DFT results

[SCAN] orthorhombic ordered PbSe0.5Te0.5 (Pmmn, #59), Pb_Te⁰, simulation box of 32 atoms (remark: doubtful): net spin magnetic moment per cell = 0.255 Bohr magnetons, maximum local spin moment = 0.081 Bohr magnetons